Bi(0001)/single-layer α-In2Se3 (octahedral In down) by r2SCAN+rVV10 with HSE06 band edges (remark: this method failed a lab check: a barrier's change between two contacts, against spectra) → n-type barrier height -0.421 eV, p-type barrier height 1.96 eV
CoSi2 contact on AlP(110) by r2SCAN with HSE06 band edges (remark: this method failed a lab check: a barrier's change between two contacts on one III–V crystal; this method failed a lab check: a barrier's change between two nitrides or other such compounds on Si or Ge) → n-type barrier height 0.833 eV, p-type barrier height 1.42 eV
face-centered cubic Au(100)/cubic RbF(100), coincidence cell 2 by r2SCAN+rVV10 with HSE06 band edges (remark: this method failed a lab check: a barrier's change between two metals on one substrate) → n-type barrier height 4.17 eV, p-type barrier height 3.57 eV
hexagonal Ti2GaC(0001)/zinc-blende BN(100), coincidence cell 2 by r2SCAN+rVV10 with HSE06 band edges (remark: this method failed a lab check: a barrier's change between two metals on one substrate) → n-type barrier height 2.42 eV, p-type barrier height 3.37 eV